Calculated properties

Q: What does r2SCAN-L give for the neutral $\mathrm{V_{Ru}}$ defect (next to 4 Al and 4 Ti) in Ti$_{2}$TaRu$_{6}$Al$_{3}$ (space group P$\bar{3}$m1) (36 atoms/cell)?
A: The density of electronic states g(E) within roughly 0.4 eV on either side of the Fermi level is 0.598 states/eV per atom.

Task: estimate the PET-OMat-S (machine-learned potential) result for NaBeP(100) surface (space group P4/nmm) (t$_{film}$ = 5.6 Å).
Answer: γ$_{surf}$ 0.54 J/m^2

Task: estimate the DFT-r2SCAN result for Hf substituting for Zr (site 3 of 3) in Zr5Ru6Al (space group C2/m) (1 in 10).
Answer: density of electronic states g(E) within roughly 0.4 eV on either side of the Fermi level 0.257 states/eV per atom

Task: estimate the vdW-DF3-opt2 result for Sc5IrNi4 (space group P4/mmm).
Answer: density of electronic states g(E) within roughly 0.2 eV on either side of the Fermi level 0.614 states/eV per atom

Task: estimate the EV93 result for Co substituting for Si in diamond cubic Si (space group Fd-3m) (1 in 32).
Answer: net spin magnetic moment per cell 0.998 μB and largest local spin magnetic moment μ$_{spin}$ 0.684 μB

Q: What does DFT-r2SCAN give for the (110) surface of CaHf4Zn5 (space group P4/mmm) (4.7 Å film)?
A: The density of electronic states g(E) within roughly 0.2 eV on either side of the Fermi level is 1.023 states/eV per atom.

Task: estimate the BLYP result for a neutral Zr-on-Ge antisite in ZrTiGeSi3 (space group C2221) (36-atom cell, from the pure elements) (remark: doubtful: it includes the strain energy of another functional's geometry).
Answer: energy of formation 0.77 eV

Task: estimate the DFT-PBEsol result for the $\mathrm{P_{C}}$ defect (site 3 of 3) in Ge$_{3}$SiC$_{4}$ (space group Cm) (1/16 substitution).
Answer: computed energy of the lowest unoccupied state relative to the highest occupied state 0.000 eV

Task: estimate the DFT-HSE06 result for the (100) surface of HfNiSi2 (space group P4/nmm) (7.3 Å film).
Answer: density of electronic states g(E) within roughly 0.2 eV on either side of the Fermi level 0.383 states/eV per atom

Task: estimate the r2SCAN+D3(BJ) result for a neutral H interstitial in Sr2AgSn5 (space group I4mm) (32-atom cell, from the pure elements) (remark: doubtful: it includes the strain energy of another functional's geometry).
Answer: energy of formation 0.03 eV

Q: What does DFT-PBEsol give for the neutral $\mathrm{V_{Zr}}$ defect in ZrNb$_{2}$N$_{3}$ (space group R32) (supercell size: 48 atoms, reference: pure elements)?
A: The energy of formation is 2.98 eV.

Q: What does rVV10 give for a sheet of CrSeI (space group Pmmn) (2 layers)?
A: The energy of cleavage is 0.34 J/m^2.